Calculated properties

Task: estimate the rev-vdW-DF2//r²SCAN+rVV10 result for the reaction MoO2(acac)2 → C10H13MoO6* + H* (by C-H scission, with the H going to the surface's N; MoO2(acac)2 = bis(acetylacetonato)dioxomolybdenum) on bare cubic TaN(100), distorted (1.54 nm² cell) (remark: r2SCAN+rVV10 missed its lab check on barriers; crowded by its periodic images; its electronic state is in doubt; other bonds change too; the ideal slab's distortion is peculiar to this cell).
Answer: largest local barrier along the path, from an on-path minimum 1.16 eV

Q: What does rev-vdW-DF2//r²SCAN+rVV10 give for the reaction [C7H15F3NSi]* + MoCl5 → Cl* + [C7H15F3NSi]MoCl4* at a full inhibitor layer of (dimethylamino)dimethyl(3,3,3-trifluoropropyl)silane (bound by SiMe2(C2H4CF3)(NMe2) → SiC7H15NF3* + ½ H2; 2.0 per nm²) on clean Mo(110) (simulation cell cross-section 1.54 nm²) (remark: not checked against measurements; the top may be a constrained point on the way into the layer)?
A: The ΔE<sub>TS</sub> (vs. separated reactants) is -1.07 eV.

Task: estimate the r²SCAN+rVV10 result for MoF6 adsorbed on β-Si<sub>3</sub>N<sub>4</sub>(0001) surface terminated with 6.0 Si-H and 6.0 NH groups per nm² (simulation cell cross-section 1.50 nm²) (remark: not checked against measurements; includes a rearrangement of the surface; the adsorbed molecule has a nearly broken bond).
Answer: E<sub>ads</sub> of the molecule (negative = bound) -1.89 eV

Task: estimate the transition-state theory on HSE06-D3(BJ)//r²SCAN+rVV10 result for the reaction O-[C5H10F3Si]* + MoO2Cl2 → O-MoOCl2(O[C5H10F3Si])* at a full inhibitor layer of (dimethylamino)dimethyl(3,3,3-trifluoropropyl)silane (bound by SiMe2(C2H4CF3)(NMe2) + H* → SiC5H10F3* + C2H7N; 2.1 per nm²) on a-SiO<sub>2</sub> slab with 4.1 surface OH per nm² (1.45 nm² periodic slab, gas held at 10 Pa) (remark: not checked against measurements; an unconfirmed saddle; one patch of a glass that a learned potential made; the slab has a lower form; with estimated vibrations).
Answer: log10(k/s⁻¹) from the adsorbed state at 400 °C -3.5

Q: What does transition-state theory on r²SCAN+rVV10 give for the reaction [C4H9S]* + MoO2Cl2 → Cl* + [C4H9S]MoO2Cl at a full inhibitor layer of butanethiol (bound by BuSH + F* → C4H9S* + HF; 4.2 per nm²) on amorphous HfO2 with 6.7 F per nm² (1.19 nm² cell, gas at 10 Pa) (remark: not checked against measurements; an unconfirmed saddle; one patch of a glass that a learned potential made; the slab has a lower form; with estimated vibrations)?
A: The log10 of the net turnover frequency in s⁻¹ at 250 °C, neglecting competing reactions is 3.1, the log10 of the net turnover frequency in s⁻¹ at 400 °C, neglecting competing reactions is 3.2 and the log10 of the net turnover frequency in s⁻¹ at 550 °C, neglecting competing reactions is 2.6.

Task: estimate the transition-state theory on rev-vdW-DF2//r²SCAN+rVV10 result for the reaction Hf(NMe2)4 → C8H23HfN4* + H* (by C-H scission; Hf(NMe2)4 = tetrakis(dimethylamido)hafnium) at a full inhibitor layer of pentanenitrile (bound by BuCN → C5H8N* + ½ H2; 2.7 per nm²) on clean W(110) (1.48 nm² periodic slab, gas held at 10 Pa) (remark: not checked against measurements; a product has no bond to the surface, and might desorb; assumes that the H is carried off; with estimated vibrations).
Answer: log10 of the net turnover frequency in s⁻¹ at 150 °C, neglecting competing reactions -9.6, log10 of the net turnover frequency in s⁻¹ at 250 °C, neglecting competing reactions -9.0 and log10 of the net turnover frequency in s⁻¹ at 350 °C, neglecting competing reactions -8.6

Task: estimate the transition-state theory on r²SCAN+rVV10 result for tricarbonyl(trimethylenemethane)ruthenium adsorbed on a full inhibitor layer of 3-hexyne (bound by hexyne + H* → C6H11*; 2.7 per nm²), less one molecule per cell, on native oxide of tungsten, modeled as amorphous WO<sub>3</sub> with 4.1 OH per nm² (simulation cell cross-section 1.46 nm²) (remark: not checked against measurements; one patch of a glass that a learned potential made; with estimated vibrations).
Answer: Arrhenius desorption activation energy of the intact molecule at 250 °C 0.61 eV, log10 A (s⁻¹), molecular desorption, 250 °C 17.6, lg(k<sub>des</sub>/s⁻¹), molecular desorption, T = 150 °C 10.2, lg(k<sub>des</sub>/s⁻¹), molecular desorption, T = 250 °C 11.7 and lg(k<sub>des</sub>/s⁻¹), molecular desorption, T = 350 °C 12.6

Q: What does transition-state theory on r²SCAN+rVV10 give for tetrakis(dimethylamido)hafnium adsorbed on a full inhibitor layer of butanethiol (bound by BuSH → C4H9S* + ½ H2; 6.5 per nm²), less one molecule per cell, on clean NiAl(110) (0.92 nm² periodic slab, gas held at 10 Pa) (remark: not checked against measurements; the reference layer relaxed to a lower form; with estimated vibrations)?
A: The base-10 logarithm of the equilibrium fractional coverage of the intact adsorbate at 250 °C, without reactions is -7.9.

Task: estimate the rev-vdW-DF2//r²SCAN+rVV10 result for the reaction [CH3S]* + Mo(CO)6 → [CH3S]Mo(CO)5* + CO at a full inhibitor layer of methanethiol (bound by MeSH → CH3S* + ½ H2; 6.2 per nm²) on clean TiN(100) (simulation cell cross-section 1.78 nm²) (remark: not checked against measurements).
Answer: ΔE<sub>rxn</sub> (separated reactants → adsorbed products) 0.66 eV and ΔE, separated reactants → separated products 0.67 eV

Q: What does r²SCAN+rVV10 give for (cyclopentadienyl)tris(dimethylamido)hafnium adsorbed on bare TiC(100) (1.21 nm² cell)?
A: The shortest distance from the molecule's Hf to the surface's C is 2.48 Å, the shortest distance from the molecule's N to the surface's Ti is 2.30 Å, the maximum relative elongation of the molecule's Hf–N bonds on adsorption is 12 % and the total Bader charge of the adsorbed molecule is -0.15 e.

Task: estimate the transition-state theory on rev-vdW-DF2//r²SCAN+rVV10 result for the reaction [C2H3O2]* + Ru(acac)3 → acac* + [C2H3O2]Ru(acac)2* (Ru(acac)3 = tris(acetylacetonato)ruthenium) at a full inhibitor layer of acetic acid (bound by AcOH → C2H3O2* + ½ H2; 7.6 per nm²) on bare Ru(0001) (1.57 nm² cell, gas at 10 Pa) (remark: not checked against measurements; a structure isn't fully relaxed; a surface atom is drawn up, over an unknown barrier; from a constrained structure, not a true saddle; its electronic state is in doubt; the final products' energy is unknown; with estimated vibrations).
Answer: log10 of the net turnover frequency in s⁻¹ at 150 °C, neglecting competing reactions -76.6, log10 of the net turnover frequency in s⁻¹ at 250 °C, neglecting competing reactions -63.3 and log10 of the net turnover frequency in s⁻¹ at 350 °C, neglecting competing reactions -54.3

Q: What does transition-state theory on ωB97M-V//r²SCAN+rVV10 give for tetrakis(dimethylamido)hafnium adsorbed on a full inhibitor layer of aniline (bound by aniline → aniline*; 0.9 per nm²) on a-Al<sub>2</sub>O<sub>3</sub> with 7.2 F/nm² (simulation cell cross-section 1.11 nm²) (remark: not checked against measurements; one patch of a glass that a learned potential made; the slab has a lower form; with estimated vibrations)?
A: The Arrhenius desorption activation energy of the intact molecule at 250 °C is 1.77 eV, the lg(k<sub>des</sub>/s⁻¹), molecular desorption, T = 150 °C is 0.6, the lg(k<sub>des</sub>/s⁻¹), molecular desorption, T = 250 °C is 4.7 and the lg(k<sub>des</sub>/s⁻¹), molecular desorption, T = 350 °C is 7.4.

Task: estimate the transition-state theory on optB88-vdW//r²SCAN+rVV10 result for the reaction Mo(C6H6)2 → C12H11Mo* + H* (by C-H scission, and then H2O leaves to the gas, taking the surface's OH with it) on a-MoO<sub>3</sub> surface (4.1 OH nm⁻²) representing the native oxide of molybdenum (1.46 nm² periodic slab, gas held at 10 Pa) (remark: not checked against measurements; a structure isn't fully relaxed; one patch of a glass that a learned potential made; other bonds change too; the path was followed in a higher electronic state).
Answer: Arrhenius activation energy of the gaseous product's desorption step, 250 °C 0.80 eV and log10 of the desorption rate constant of the gaseous product in s⁻¹ at 250 °C 9.2

Task: estimate the transition-state theory on rev-vdW-DF2//r²SCAN+rVV10 result for the reaction Hf(NMe2)4 → C8H23HfN4* + H* (by C-H scission; Hf(NMe2)4 = tetrakis(dimethylamido)hafnium) at a full inhibitor layer of isopropanol (bound by iPrOH → C3H7O* + ½ H2; 3.4 per nm²) on clean Cu(111) (1.48 nm² periodic slab, gas held at 10 Pa) (remark: not checked against measurements; with estimated vibrations).
Answer: log10(k/s⁻¹) from the adsorbed state at 250 °C -2.0

Task: estimate the rev-vdW-DF2//r²SCAN+rVV10 result for the reaction Si3H8 → SiH(SiH3)2* + H* on Si<sub>0.5</sub>Ge<sub>0.5</sub>(100)-(2×1):Cl (1 Cl per dimer atom) (simulation cell cross-section 1.22 nm²) (remark: not checked against measurements; one random arrangement of the alloy).
Answer: ΔE<sub>rxn</sub> (separated reactants → adsorbed products) 0.19 eV

Task: estimate the transition-state theory on r²SCAN+rVV10 result for the reaction Hf(NMe2)4 → C8H23HfN4* + H* (by C-H scission; Hf(NMe2)4 = tetrakis(dimethylamido)hafnium) at a full inhibitor layer of aniline (bound by aniline → C6H6N* + H*; 4.5 per nm²) on bare C54 TiSi<sub>2</sub>(001) surface (1.57 nm² periodic slab, gas held at 10 Pa) (remark: not checked against measurements; a higher saddle may lie on the way; the inhibitors move aside, over an unknown barrier; the slab has a lower form; with estimated vibrations).
Answer: log10(k/s⁻¹) from the adsorbed state at 250 °C -17.0, log10(k<sub>rev</sub>/s⁻¹) at 250 °C 3.6 and log10 of the reaction probability at 250 °C -30.9